Calculated properties

1. polar orthorhombic HfO2 (space group 29) with cation-site Mg at 3.12% and compensating O vacancies on 1.56% of the O sublattice, uniform switching with polar-spacer interchange, (111) film, ε_biax = +3%, one quasirandom Hf31MgO63 cell: HSE06 on r2SCAN+rVV10 geometries (remark: another path to the same state is lower) calculated band gap (at the transition state) 5.6 eV
2. perovskite SrTiO3:Ba (1 Ba_Sr per 4 f.u.), (110)-oriented film under +2% biaxial strain, space group Pm: DD-PBE0 on r2SCAN+rVV10 geometries (remark: not checked against measurements; for one orientation of the dopants) calculated band gap 3.7 eV
3. brookite-type TiO2 with 2 Sc on the Ti sublattice and 1 vacancy on the O sublattice per 8 formula units, space group P-1, lowest-energy configuration sampled, fully relaxed at zero pressure: HSE06 on r2SCAN+rVV10 geometries (remark: not checked against measurements; the brookite cell's phonons weren't tested) calculated band gap 4.7 eV
4. Dy-substituted anatase TiO2 with 2 Dy on the Ti sublattice and 1 vacancy on the O sublattice per 16 f.u., most stable arrangement identified, P1 cell fully relaxed at 0 GPa: DFT-PBEsol (remark: not checked against measurements; the anatase cell is probably only metastable; 4f levels left out) calculated band gap 2.3 eV
5. polar orthorhombic (Pca21) Hf0.5Zr0.5O2 with Sc on 6.25% of the cation sites and compensating vacancies on 1.56% of the O sites, clamped to the polar phase's (111) plane at -1% biaxial strain, in its own lowest orientation, one quasi-random Hf15Zr15Sc2O63 cell: HSE06 on r2SCAN+rVV10 geometries (remark: not checked against measurements) calculated band gap (counting any defect levels) 5.0 eV
6. perovskite BaTiO3 with 7 Zr for Ti in 8 formula units, one quasi-random cell, stress-free, space group P1: HSE06 on r2SCAN+rVV10 geometries (remark: not checked against measurements; its symmetry isn't settled) calculated band gap 4.3 eV
7. polar orthorhombic (Pca21) ZrO2 with Sc on 6.25% of the cation sites and V on 6.25% of the cation sites, zero stress, one Zr28Sc2V2O64 special quasirandom structure (SQS): DFT (r2SCAN) (remark: not checked against measurements) calculated band gap (counting any defect levels) 2.3 eV
8. wurtzite AlN with Zr on 6.25% of the cation sites and compensating vacancies on 2.08% of the cation sites, (0001) film at +1% biaxial strain, one quasi-random Al44Zr3N48 cell: HSE06 on r2SCAN+rVV10 geometries (remark: this method missed its lab check) calculated band gap (counting any defect levels) 3.7 eV
9. rutile TiO2 with 1 Hf for Ti in 8 formula units, (101) film clamped to the lattice of RuO2, space group P-1: DD-PBE0 on r2SCAN+rVV10 geometries (remark: not checked against measurements; for one orientation of the dopants) calculated band gap 3.2 eV
10. polar orthorhombic (Pca21) HfO2 with Al on 6.25% of the cation sites and Ta on 6.25% of the cation sites, stress-free, one Hf28Al2Ta2O64 SQS, homogeneous ferroelectric reversal, oxygen shifting across the cation planes via the Pbcm phase: HSE06 on r2SCAN+rVV10 geometries calculated band gap (at the transition state) 5.3 eV
11. 180° ferroelectric domain wall on (110) in tetragonal BaTiO3, with a and b clamped to SrTiO3: HSE06 on r2SCAN+rVV10 geometries (remark: not checked against measurements) calculated band gap (of a single domain, on the supercell's k-mesh) 3.4 eV, calculated band gap (with the walls, on the supercell's k-mesh) 3.4 eV, valence band edge relative to a single domain's 0.00 eV, conduction band edge relative to a single domain's -0.01 eV
12. polar orthorhombic HfO2 (space group 29) with cation-site Nd at 12.5% and compensating O vacancies on 3.12% of the O sublattice, stress-free, one Hf28Nd4O62 SQS, homogeneous ferroelectric reversal, oxygen shifting across the cation planes via the Pbcm phase: HSE06 on r2SCAN+rVV10 geometries (remark: the polar phase is strongly distorted; includes an atom's hop to another site; 4f levels left out) calculated band gap (at the transition state) 4.7 eV
13. polar orthorhombic HfO2 (space group 29) with cation-site Sr at 3.12% and compensating O vacancies on 1.56% of the O sublattice, uniform switching with polar-spacer interchange, (001) film, ε_biax = 0%, one quasirandom Hf31SrO63 cell: HSE06 on r2SCAN+rVV10 geometries (remark: the band's highest image may be no saddle) calculated band gap (at the transition state) 5.6 eV
14. MoSe2 multilayer with 3 layers ordered AbA, CaC, AbA from bottom to top, registry given bottom first, anions in caps: HSE06 on r2SCAN+rVV10 geometries (remark: not checked against measurements) calculated band gap 1.6 eV
15. polar o-HfO2 with 6.25% of the cations replaced by Y, placed by filling adjacent cation planes normal to its b axis in turn, and 1.56% of the O sites vacant for compensation, stress-free Hf30Y2O63 supercell, uniform ferroelectric switching through the tetragonal phase: HSE06 on r2SCAN+rVV10 geometries calculated band gap (at the transition state) 5.4 eV
16. AlN (wurtzite), Sc content 41.7% of cation sites, (0001) film, ε_xx = ε_yy = 0%, single SQS cell (Al28Sc20N48): HSE06 on r2SCAN+rVV10 geometries (remark: this method missed its lab check) calculated band gap (counting any defect levels) 4.4 eV
17. zinc blende Ga0.75Sc0.25N with compensating vacancies on 2.08% of the cation sites and compensating vacancies on 2.08% of the N sites, stress-free, one quasi-random Ga35Sc12N47 cell: DFT-PBEsol (remark: the same calculation in HSE06 missed its lab check) calculated band gap (counting any defect levels) 0.8 eV
18. wurtzite AlN with Ca on 4.17% of the cation sites and O on 4.17% of the anion sites, zero stress, one Al46Ca2N46O2 special quasirandom structure (SQS): HSE06 on r2SCAN+rVV10 geometries (remark: this method missed its lab check) calculated band gap (counting any defect levels) 5.1 eV
19. polar orthorhombic (Pca21) ZrO2 with Sc on 6.25% of the cation sites and compensating vacancies on 1.56% of the O sites, (111) film at -3% biaxial strain, one quasi-random Zr30Sc2O63 cell, uniform polarization reversal through the tetragonal structure: HSE06 on r2SCAN+rVV10 geometries calculated band gap (at the transition state) 5.2 eV
20. a (110) superlattice of rutile TiO2 and ZrO2, 3 and 1 cation planes in turn, stress-free, space group Pm: DD-PBE0 on r2SCAN+rVV10 geometries (remark: not checked against measurements; the rutile cell can't hold a distortion that may lower it; functionals give different space groups) calculated band gap 3.6 eV
21. wurtzite GaN co-doped with Zn (8.33% of cation sites) and Ti (8.33% of cation sites), (0001) film, ε_xx = ε_yy = 0%, single SQS cell (Ga40Zn4Ti4N48): HSE06 on r2SCAN+rVV10 geometries (remark: this method missed its lab check) calculated band gap (counting any defect levels) 2.8 eV
22. tetragonal P42/nmc ZrO2 with Pb substituting 3.12% of the cation sites and charge-compensating vacancies on 1.56% of the O sites, zero stress, one Zr31PbO63 special quasirandom structure (SQS): hybrid DFT (HSE06) (remark: not checked against measurements; the tetragonal cell is distorted, and is tetragonal only on average) calculated band gap (counting any defect levels) 4.5 eV
23. RP-phase Sr5Ti4O13, (001) film at -0.5% biaxial strain, space group Ccce: DD-PBE0 on r2SCAN+rVV10 geometries (remark: not checked against measurements) calculated band gap 3.4 eV
24. perovskite SrTiO3:Ba (3 Ba_Sr per 4 f.u.), lowest arrangement found, (001) film at 0% biaxial strain, space group Pm: r2SCAN+rVV10 (remark: not checked against measurements; for one orientation of the dopants) calculated band gap 2.6 eV
25. monoclinic (P21/c) HfO2 with Te on 3.12% of the cation sites, stress-free, one quasi-random Hf31TeO64 cell: hybrid DFT (HSE06) (remark: not checked against measurements) calculated band gap (counting any defect levels) 4.8 eV
26. polar orthorhombic ZrO2 (space group 29) with cation-site Yb at 6.25% and compensating O vacancies on 1.56% of the O sublattice, zero stress, one Zr30Yb2O63 special quasirandom structure (SQS): hybrid DFT (HSE06) (remark: not checked against measurements; 4f levels left out) calculated band gap (counting any defect levels) 4.9 eV
27. layered hexagonal (held flat) AlN with Er on 8.33% of the cation sites, stress-free, one quasi-random Al44Er4N48 cell: HSE06 on r2SCAN+rVV10 geometries (remark: this method missed its lab check; 4f levels left out) calculated band gap (counting any defect levels) 4.1 eV
28. w-Al0.67Sc0.33N with 6.25% O on the anion sublattice and 2.08% compensating vacancies on the cation sublattice, zero stress, one Al31Sc16N45O3 special quasirandom structure (SQS): hybrid DFT (HSE06) (remark: this method missed its lab check) calculated band gap (counting any defect levels) 4.4 eV
29. polar orthorhombic (Pca21) HfO2 with Ba on 3.12% of the cation sites and compensating vacancies on 1.56% of the O sites, clamped to the polar phase's (001) plane at 0% biaxial strain, in its own lowest orientation, one quasi-random Hf31BaO63 cell: HSE06 on r2SCAN+rVV10 geometries (remark: not checked against measurements) calculated band gap (counting any defect levels) 5.6 eV
30. cubic (B1) AlN with 6.25% Zn on the cation sublattice and 2.08% compensating vacancies on the N sublattice, zero stress, one Al45Zn3N47 special quasirandom structure (SQS): HSE06 on r2SCAN+rVV10 geometries (remark: this method missed its lab check) calculated band gap (counting any defect levels) 1.8 eV
31. AlN (wurtzite), Gd content 8.33% of cation sites, (0001) film, ε_xx = ε_yy = +3%, single SQS cell (Al44Gd4N48): HSE06 on r2SCAN+rVV10 geometries (remark: this method missed its lab check; 4f levels left out) calculated band gap (counting any defect levels) 4.5 eV
32. monoclinic ZrO2, space group P21/c, with Sc on 3.12% and Ta on 3.12% of cation sites, zero stress, one Zr30ScTaO64 special quasirandom structure (SQS): hybrid DFT (HSE06) (remark: not checked against measurements) calculated band gap (counting any defect levels) 5.2 eV